DFT results

Crystal	Symmetry	Case	Method	Remark	Result
In-Ga-Zn oxide (amorphous, 1:4:1 metal atomic ratio)	-	Ga atom (bonded to 4 O; 2.89 Å from the defect) at an O vacancy with one H 2.6 Å away (charge -1; as H on metal; the missing O was bonded to 1 In and 2 Ga; the metals nearest to the vacant site are Ga at 1.4 Å, In at 1.9 Å, Ga at 2.1 Å, Zn at 3.1 Å and Ga at 3.4 Å)	LAK on r2SCAN geometries	such values missed their lab check; a learned potential made the glass; metals trap two of the electrons, and in HSE06 such forms are almost never as stable as charge +1	nuclear quadrupole coupling constant C_Q of ⁷¹Ga 15.5 MHz
Ni2Al3	P-3m1	D513 structure, in shear on (11-20) along [0001], other stresses relaxed	GGA-PBEsol	the indices depend on the axes' setting, which may be turned 180° about c from the usual one	true shear stress τ at γ = 1.4% 1.35 GPa; true shear stress τ at γ = 3.5% 3.32 GPa; true shear stress τ at γ = 7% 6.40 GPa; true shear stress τ at γ = 10.5% 9.18 GPa; true shear stress τ at γ = 14% 11.4 GPa; true shear stress τ at γ = 17.5% 13.0 GPa
reaction Sc(Me-amd)Cp2* → Sc(cyclo[CCHCHCHCH])(Me-amd)(Cp)* + H* on Sc/Si-terminated ScSi(010) (axes c < a < b)	-	Me-amd: N,N'-dimethylacetamidinate	r2SCAN+rVV10//rev-vdW-DF2	this method puts whole depositions too far uphill; an adsorbate's ring lies on the surface, and has nearly left its metal	reaction energy at infinite separation of the adsorbed species -0.31 eV
α-Al2O3	R-3c	Ga on Al's site next to Ga on Al's site, charge +1, spin 1/2, about C1 symmetry, nucleus: Al with 6 O at 1.85 to 1.97 Å, 3.31 Å from the atom with the most spin	HSE	the isotropic part lacks core polarization	²⁷Al isotropic hyperfine coupling constant -7.70 MHz; ²⁷Al dipolar hyperfine coupling b (A<sub>∥</sub> = a<sub>iso</sub> + 2b) 0.56 MHz
wurtzite ZnO	P63mc	S on O's site, net spin 0 μB at charge +2 and 1 μB at charge +1	HSE	one charge is never the lowest (negative U); one vibration describes it poorly; such barriers missed their lab check, and real ones can be far lower	classical hole trapping barrier from configuration-coordinate potential energy curves, defect charge +1 before capture 1.06 eV
amorphous Ga-Zn oxide (Ga:Zn = 1:2)	-	O atom (bonded to 1 Ga and 3 Zn; 3.54 Å from the defect) at an O vacancy holding one H (charge -1; as H on metal; the missing O was bonded to 1 Ga and 3 Zn; nearest metals Zn at 1.8 Å, Zn at 1.9 Å, Zn at 1.9 Å, Ga at 2.3 Å and Zn at 3.2 Å)	r²SCAN	not checked against measurements; a learned potential made the glass; metals trap two of the electrons, and in HSE06 such forms are almost never as stable as charge +1; without the cell's charged background, about 0.2 eV higher per unit of positive charge; with the core hole its sign may differ	initial-state O 1s binding energy relative to the average for oxygen in the defect-free film 0.12 eV; O 1s binding energy shift without final-state effects, relative to the same atom in the absence of the defect -0.16 eV
HfN	Fm-3m, no. 225	free-standing 2.99 nm thick (111) film, 23-atomic-layer slab, Hf termination on both surfaces, 300 K, current ∥ [1-21]	r²SCAN	not checked against measurements; a slightly lower magnetic state may exist	ratio of electrical conductivity to that of the bulk for a common constant relaxation time 0.326
the reaction Mo((CH3)3CN)2(N(CH3)2)2* → Mo((CH3)3CN)(N(CH3)2)2* + (CH3)3CN* on Mo(321) precovered with 7.8 O per nm²	-	1.67 nm² cell	harmonic transition-state theory on optB88-vdW//rev-vdW-DF2	the same calculation in rev-vdW-DF2 missed its lab check on clean surfaces' barriers; may be too fast, as any rise to the separated fragments isn't counted	log10 of the unblocked reaction probability per gas-surface encounter at 300 °C (no blocking by the layer) 0.0
WCl<sub>3</sub>F<sub>2</sub> + HF → WCl<sub>2</sub>F<sub>3</sub> + HCl TS (protolysis, gas phase)	-	on the S = 1/2 spin surface	ωB97X-D3(BJ)	-	r(H–Cl) for the bond being formed 1.46 angstrom; forming-bond H-Cl Mayer BO 0.63
(Bi, H) co-doped anatase TiO<sub>2</sub> (1 Bi_Ti + 1 H_i in 16 f.u.)	-	unstressed, most stable arrangement identified, Pm space group	r2SCAN+rVV10	not checked against measurements	mean distance between titanium and its coordinating neighbours 1.941 angstrom; length of the shortest bond to any titanium atom 1.738 angstrom; ECoN(Ti) 5.7; maximum displacement d<sub>max</sub> of Ti from its ideal site 0.26 angstrom; mean distance between bismuth and its coordinating neighbours 2.267 angstrom; length of the shortest bond to any bismuth atom 2.212 angstrom
monoclinic HfO<sub>2</sub>	P2<sub>1</sub>/c, no. 14	scandium substituting for hafnium complexed with scandium substituting for hafnium, charge 0, atom: O with 1 O at 1.49 Å, 2 Hf at 2.20 Å and 1 Sc at 2.26 Å, 2.3 Å from the defect	r2SCAN ΔSCF	such values missed their lab check	initial-state contribution to the O 1s core-level shift relative to the same site in the perfect crystal 2.77 eV
In-Ga-Zn oxide (amorphous, 3:2:1 metal atomic ratio)	-	In atom (bonded to 5 O at 2.09 to 2.17 Å), pristine, quenched model 7	HSE06 on r2SCAN geometries	such values missed their lab check, which had only other elements; a learned potential made the glass	indium-115 quadrupolar coupling C_Q 304 MHz
Al2SbAs	P-4m2	Cl on As's site, an ordered alloy	HSE	-	d<sub>min</sub>(Cl–Al), q = +2 2.42 angstrom; Cl off-site displacement, q = +2 0.40 angstrom; d<sub>min</sub>(Cl–Al), q = 0 2.36 angstrom; Cl off-site displacement, q = 0 1.12 angstrom
CuAu-I ordered InGaAs2	P-4m2	Si on Ga's site next to Zn on Ga's site, In and Ga in alternate (001) planes (the real alloy is mostly random), charge 0, Cs symmetry, local vibrational mode: the highest of 3	HSE06 at r2SCAN's lattice	-	harmonic vibrational frequency (64-site supercell, single k-point) 378 cm^-1
Gd-doped tetragonal (P42/nmc) Hf<sub>0.75</sub>Zr<sub>0.25</sub>O<sub>2</sub> with Gd on 12.5% of cation sites and compensating vacancies on 3.12% of O sites	-	stress-free, Hf<sub>21</sub>Zr<sub>7</sub>Gd<sub>4</sub>O<sub>62</sub> SQS supercell, one configuration	GGA-PBEsol	the same calculation in r2SCAN+rVV10 missed its lab check; nearer to cubic than to tetragonal	total energy relative to the ferroelectric orthorhombic phase (Pca21) -6.0 meV per formula unit
heavily magnesium-doped BAs (F-43m, 2.3×10²¹ dopant atoms/cm³ on 6.25% of the boron sites)	-	regularly spaced neutral dopants, constrained to the pristine r2SCAN cell, no SO coupling	HSE06 on r2SCAN geometries	not checked against measurements	Fermi level position below the VBM in a rigid-band model of the undoped host with the same number of holes 0.592 eV; rigid-band DOS at E<sub>F</sub> of the host at the same p-type carrier concentration 6.4e+21 per eV per cm³
reaction Si2H6* → SiH3SiH2* + H* on Si-terminated IrSi(011) (axes b < a < c) precovered with 2.5 CH2CHCH2 per nm²	-	supercell area of 1.57 nm²	r2SCAN+rVV10//rev-vdW-DF2	the same calculation in rev-vdW-DF2 missed its lab check on clean surfaces' barriers; the saddle has no imaginary mode on a rigid slab; the saddle is mainly another motion than the bond's breaking; it binds differently on the clean surface	ΔE<sub>a</sub>,app (covered − clean), with gas-phase reference states 0.25 eV
GaN	P63mc	ordered alloy with Mg on 1 of 8 Ga sites, wurtzite structure, neutral Ga7MgN8 cell of symmetry P3m1	GGA-PBEsol	-	mean lattice parameter ⟨a⟩ (host-cell basis) 3.202 angstrom; average lattice parameter c referred to the host unit cell 5.220 angstrom
Al(CH<sub>3</sub>)<sub>2</sub>Cl<sub>2</sub> + TiCl<sub>3</sub> → Ti(CH<sub>3</sub>)Cl<sub>3</sub> + Al(CH<sub>3</sub>)Cl<sub>2</sub> reaction with all species adsorbed on Al-terminated Al<sub>3</sub>Ti(110)	-	-	rev-vdW-DF2	this method missed its lab check; the barrier may be too low, as DFT didn't follow the whole path; only an estimate, as no saddle converged	reaction barrier referenced to the separately adsorbed reactants 0.66 eV
amorphous In-Zn-O with In:Zn = 1:2	-	Zn atom (bonded to 4 O; 2.49 Å from the defect) at an O vacancy with one H 4.2 Å away (charge -1; as H on metal; the missing O was bonded to 2 In and 2 Zn; the metals nearest to the vacant site are In at 1.6 Å, Zn at 2.0 Å, Zn at 2.5 Å, In at 3.1 Å and Zn at 3.3 Å)	r²SCAN	not checked against measurements; a learned potential made the glass; it may ionize in a larger cell; metals trap two of the electrons, and in HSE06 such forms are almost never as stable as charge +1; without the cell's charged background, about 0.2 eV higher per unit of positive charge; with the core hole its sign may differ	initial-state Zn 1s binding energy relative to the average for zinc in the defect-free film -0.19 eV; Zn 1s binding energy shift without final-state effects, relative to the same atom in the absence of the defect -0.31 eV
CH3CH2O adsorbed on Pt(111)	-	-	r2SCAN+rVV10//rev-vdW-DF2	the same calculation in rev-vdW-DF2 missed its lab check	formation energy (gas-phase references: CH<sub>4</sub>, H<sub>2</sub>O, H<sub>2</sub>) 1.80 eV
ordered Mg<sub>0.75</sub>Cd<sub>0.25</sub>Te	P-43m, no. 215	beryllium substituting for magnesium, ordered compound, μ<sub>i</sub> set to the pure elements	r2SCAN+rVV10 with HSE06 band edges	not checked against measurements	ΔH<sub>f</sub> (E<sub>F</sub> = E<sub>VBM</sub> + E<sub>g</sub>/2) 1.47 eV; q minimizing the formation energy E<sub>f</sub>(q) at E<sub>F</sub> = E<sub>g</sub>/2 above the VBM 0.00 e
OH-terminated amorphous Ta<sub>2</sub>O<sub>5</sub> (4.7 OH nm⁻²)	-	Al atom (in C2H6AlO; bonded to O and C, and to 2 O of the surface) of the adsorbed product of the step O-AlEt2* + H2O → O-AlEt(OH)* + C2H6 (earlier: AlEt3 monomer binds at O-H and loses Et as C2H6), surface coverage 0.79 nm⁻²	r2SCAN ΔSCF on r2SCAN+rVV10 geometries	not checked against measurements; one small patch, and a learned potential made the glass; the surface is metastable, as it has a lower form; the product may have lower forms	Al 2p3/2 core-level shift (CLS) referenced to Al with 3 bonded C neighbors in the isolated AlEt3 molecule -1.51 eV; initial-state part of the Al 2p3/2 shift (relative to Al bonded to 3 C in gaseous AlEt3) -0.66 eV; final-state (screening) part of the Al 2p3/2 shift (relative to Al bonded to 3 C in gaseous AlEt3) -0.85 eV
one excess Ta atom in organosilicate low-k dielectric (SiCOH) with 1/4 of bridges as CH<sub>2</sub>	-	most stable site in each amorphous cell, cell-averaged	HSE06 on r2SCAN geometries	not checked against measurements; the glass is a bond-switching model	transition level ε(3+/2+) measured from the VBM 0.70 eV; transition level ε(2+/1+) measured from the VBM 1.46 eV; transition level ε(1+/0) measured from the VBM 3.24 eV